Calculated properties

At the r2SCAN level, magnesium replacing gallium next to iron replacing gallium in monoclinic Ga2O3 (in its lowest form at each charge) (remark: the supercell may bias an open shell's anisotropy; not checked against measurements) shows a change in formation energy per unit tensile biaxial strain in the (001) plane for charge state -1 with the Fermi level at the valence band maximum of -81 meV/% and a dE_f/dε (uniaxial stress ∥ [100], tensile ε > 0, q = -1, EF = E_VBM) of -26 meV/%.

At the r2SCAN level, Re at the Σ11 (113)[1-10] symmetric tilt grain boundary in fcc Cu (one solute atom per 0.85 nm²) (remark: only its sign was checked against measurements) shows a Rice-Wang strengthening energy per solute atom (positive = strengthening, negative = embrittling), solute left at its as-cleaved site of 1.16 eV and a segregation-induced change in ideal work of fracture per unit area, solute staying at its as-cleaved site of 0.22 J/m^2.

At the r2SCAN+rVV10 level, an O atom (in C4H12O4Ti; bonded to C and Ti; accepting an H bond from O) of reacted Ti(OMe)4 (turned into C4H13O5Ti (with OH from the slab, on Si)) on (2×1)-reconstructed Si(100) surface with one Si–OH and one Si–H per dimer, all Si–OH on the same side of the row (coverage 0.85 per nm²) (remark: the surface is metastable, as it has a lower form; other products may be lower) shows a length of the O–C bond of 1.42 Å, a length of the O–Ti bond of 1.90 Å, a d(H···A) of the H-bond accepted from O of 1.76 Å and a height h above the top non-H atom of the adsorbate-free slab of 1.3 Å.

According to r2SCAN+rVV10, a surface Hf atom (bonded to 3 O and 4 F, and to S of the adsorbate; 2.1 Å below the adsorbate-free surface's top heavy atom) beside intact adsorbed H2S on monoclinic HfO2(-111) fluorinated to 18.3 F atoms/nm² (coverage 0.76 per nm²) (remark: the surface is metastable, as it has a lower form; a bond of the surface opens) has a shortest Hf–O bond length of 1.95 Å, a maximum Hf–O bond length of 2.27 Å, a shortest Hf–F bond length of 2.04 Å, a maximum Hf–F bond length of 2.37 Å and a distance from surface Hf to the bonded S atom of the adsorbate of 2.94 Å.

According to r2SCAN, a Zn atom (bonded to 4 O at 1.94 to 1.97 Å) in amorphous InZnO_x (In/Zn = 1/2) (defect-free, quenched sample 3) (remark: such values missed their lab check; a learned potential made the glass) has a QCC C_Q for Zn-67 of 9.2 MHz and a quadrupolar asymmetry of 0.41.

At the HSE06 level, the nitrogen vacancy next to silicon replacing boron in c-BN (charge -1, spin 1/2, about C1 symmetry, nucleus: Si with 3 N at 1.89 to 1.97 Å and 3 B at 2.00 to 2.14 Å, part of the defect, 2.14 Å from the atom with the most spin) (remark: the isotropic part lacks core polarization) shows a smallest-magnitude principal value of the ²⁹Si hyperfine tensor of -17.3 MHz, a ²⁹Si principal hyperfine coupling constant (intermediate in magnitude) of 72.7 MHz and a silicon-29 hyperfine interaction along the principal axis of strongest coupling of 75.7 MHz.

According to r2SCAN+rVV10//rev-vdW-DF2, SiF2N(CH3)2* → SiFN(CH3)2* + F* on Si/Ti-terminated Ti5Si3(0001) (remark: not checked against measurements; run without spin, with rev-vdW-DF2's change with spin added; the program warned about an electronic state) has a reaction energy relative to isolated adsorbed species, without coadsorbate interactions of -0.91 eV.

At the RPBE//r2SCAN+rVV10 level, the etch reaction PdCl2(s) + CH3OH(g) → PdCl(OCH3)(g) + HCl(g) of PdCl2 (bulk) (Pnnm) (remark: only r2SCAN+rVV10 has a lab check's verdict) shows a net reaction energy per atom removed of 1.92 eV.

At the LAK on r2SCAN geometries level, a Ga atom (bonded to 5 O; to 4 O without the defect; 3.93 Å from the defect) at an O vacancy holding one H (charge +1; as H on metal; the missing O was bonded to 2 Ga and 2 Zn; nearest metals Ga at 2.2 Å, Zn at 2.4 Å, Ga at 2.4 Å, Zn at 2.6 Å and Ga at 3.5 Å) in amorphous GaZnO_x (Ga/Zn = 2/1) (remark: such values missed their lab check; a learned potential made the glass; the sign means little, as η is near 1) shows a ⁷¹Ga C_Q of 14.6 MHz.

According to ωB97X-D3(BJ), the abstraction SiH3N(CH3)2(g) + O(g) → SiH3N(CH2)(CH3)(g) + OH(g) has a distance between the newly bonded O and H atoms in the second product of 0.98 Å, a MBO(O–H) for the new bond in the second product of 0.99 and a Hirshfeld atomic charge of O in the second reaction product of -0.17 e.

At the optB88-vdW//rev-vdW-DF2 level, the reaction Rh(C2H4)2* → Rh(C2H4)* + C2H4* on Al/Rh-terminated RhAl(110) precovered with 11.9 Al per nm² (1.01 nm² cell) (remark: this method puts whole depositions too far uphill) shows a reaction energy relative to isolated adsorbed species, without coadsorbate interactions of -0.75 eV.

According to r2SCAN+rVV10 with HSE06 band edges, tellurium replacing selenium in antimonselite (Sb2Se3) (on the 4c site with 3 Sb neighbours at a mean 2.87 Å) (remark: a charge may not be stable; a further charge may be stable) has a most positive thermodynamically stable charge state of 2 e and a lowest value of q among the stable charge states of 0.00 e.

At the LC-ωPBE-D3(BJ)/SMD//B3LYP-D4 level, the aqueous oxidation of the Ga-P bond of Ga(OH)2(H2O)-PH2 (a cluster model of GaP) by H2O2 (2 further explicit waters, etchant at 1 mol/L, multistep oxidation) (remark: this method missed its lab check; the change with temperature is unreliable; the metal has fewer neighbors than in many solids, so may react far more easily than its film; the metal may hold too few waters; ωB97M-V's barriers on metals are below measured ones) shows a base-10 logarithm of the per-bond Eyring rate in s⁻¹ at 80 °C and an etchant concentration of 1 mol L⁻¹ of -4.6.

At the r2SCAN level, H interstitial in amorphous In-Ga-Mg-O (In:Ga:Mg = 1:1:1) (154-atom sample no. 5) (remark: a learned potential made the glass; not checked against measurements) shows a mean energy over all O sites relative to the most stable form found, charge +1 of 1.35 eV and a std. dev. of E over all O sites, charge state +1 of 0.47 eV.

According to PBEsol on HSE06 geometries, a fluorine interstitial defect next to zinc replacing gallium in GaN (charge -1, spin 1/2, about Cs symmetry, nucleus: Ga with 4 N at 1.89 to 1.96 Å, 1.89 Å from the atom with the most spin) has a ⁶⁹Ga quadrupolar coupling constant CQ of 18.7 MHz and a site spin magnetisation (Voronoi-cell integration) of 0.001 electrons.

According to r2SCAN, an O atom (bonded to 1 In, 1 Ga and 2 Zn; 3.27 Å from the defect) at an O vacancy (charge +2; the missing O was bonded to 1 In, 1 Ga and 1 Zn; nearest metals In at 2.3 Å, Zn at 2.7 Å, Zn at 2.7 Å, Ga at 3.2 Å and Ga at 3.4 Å) in amorphous multicomponent oxide with In, Ga and Zn cations in a mole ratio of 4:2:3 (remark: not checked against measurements; a learned potential made the glass; includes a lasting rearrangement of the glass; without the cell's charged background, about 0.2 eV higher per unit of positive charge; with the core hole its sign may differ) has an initial-state chemical shift of the O 1s binding energy from its mean in the defect-free film of 0.26 eV and a ΔEB(O 1s, initial state) with respect to the same site in the defect-free cell of -0.10 eV.

According to PW6B95-D3(BJ) on a saddle from the learned potential OrbMol-v2, the protolytic ligand substitution of PtF6(g) with CH3CH(CH3)OH(g) that produces Pt(CH3CH(CH3)O)F5(g) and releases HF(g) (remark: not checked against measurements; DFT didn't confirm this saddle; strong spin-orbit coupling is left out) has a relative electronic energy of the TS of elementary step 1 of 2, triplet path, referenced to infinitely separated reactants of -50.7 kJ mol⁻¹.

According to r2SCAN+rVV10//rev-vdW-DF2, Ir(CH2CHCHCH2)Cp adsorbed on Ir(111) precovered with 5.6 NH per nm² (1.61 nm² cell) (remark: the same calculation in rev-vdW-DF2 missed its lab check on clean surfaces; the layer has a lower arrangement that the search missed; the search may have missed a lower arrangement of the layer) has a formation energy (against Ir(CH2CHCHCH2)Cp(g)) of -1.08 eV.

According to r2SCAN on r2SCAN+rVV10 geometries, a C atom (in C3H9Si; bonded to 3 H and Si; C-Si 1.88 Å) of reacted SiMe3Cl (split into C3H9Si (on O) and Cl (on Zn)) on wurtzite (B4) ZnO with a bare (10-10) surface (coverage 0.75 per nm²) (remark: other products may be lower) has a Bader charge on C in the ground state of -0.75 e, a final-state partial charge on C from Bader analysis, including the charge of the core hole of -1.40 e and an adsorbate's uptake of Bader electrons in response to core ionisation (overstates the charge transfer) of 0.14.

At the r2SCAN level, a Ga atom (with a share of the trapped electrons; neighbours O at 1.96, 1.97 and 1.97 Å; nearest metal Zn at 2.41 Å; 2.56 Å from the defect) at interstitial H (charge -1; as a hydroxyl; nearest metals Zn at 2.4 Å, Ga at 2.5 Å, Ga at 2.6 Å, Zn at 2.7 Å and Ga at 3.0 Å) in amorphous GaZnO_x (Ga/Zn = 1/1) (remark: not checked against measurements; a learned potential made the glass; metals trap two of the electrons; includes a lasting rearrangement of the glass; without the cell's charged background, about 0.2 eV higher per unit of positive charge; with the core hole its sign may differ) shows an initial-state chemical shift of the Ga 1s binding energy from its mean in the defect-free film of 0.25 eV and a ΔEB(Ga 1s, initial state) with respect to the same site in the defect-free cell of 0.30 eV.

According to LAK on r2SCAN geometries, an O atom (bonded to 1 In, 1 Ga and 2 Zn; to 1 In, 1 Ga and 1 Zn without the defect; 3.83 Å from the defect) at an O vacancy (charge +2; the missing O was bonded to 2 Ga and 1 Zn; nearest metals Ga at 1.4 Å, Zn at 2.2 Å, Ga at 2.5 Å, Zn at 2.7 Å and Zn at 2.8 Å) in amorphous multicomponent oxide with In, Ga and Zn cations in a mole ratio of 2:1:3 (remark: such values missed their lab check; a learned potential made the glass; includes a lasting rearrangement of the glass; the sign means little, as η is near 1) has a C_Q(¹⁷O) of 2.96 MHz.

According to RPBE//r2SCAN+rVV10, the etch step *MoO2 + *Cl → MoO2Cl(g) (the Mo is an adatom, and takes Cl from the terrace) on Mo(110) with 5.4 Cl per nm² on its terrace (1.12 nm² cell) (remark: not checked against measurements; a lower path may exist) has an energy barrier of 0.26 eV.

At the RPBE on rescaled rev-vdW-DF2 geometries level, the Al-terminated RuAl(100) surface covered by a layer of F atoms (5.6 F atoms/nm²) (remark: the same calculation in rev-vdW-DF2 missed its lab check on pure metals; has an imaginary mode, so a lower structure may lie near) shows an average adsorption energy per F atom relative to HF(g) − ½ H2(g), negative if exothermic of -1.69 eV.

At the HSE06 on r2SCAN geometries level, an O atom (bonded to 3 Ga; 2.40 Å from the defect) at interstitial H (charge -1; as H on metal; nearest metals Ga at 1.6 Å, Ga at 2.1 Å, Ga at 2.5 Å, Ga at 3.0 Å and Ga at 3.7 Å) in amorphous Ga-Zn oxide (Ga:Zn = 5:1) (remark: such values missed their lab check; a learned potential made the glass; usually not the lowest form at this charge; includes a lasting rearrangement of the glass) shows a C_Q(¹⁷O) of 5.26 MHz.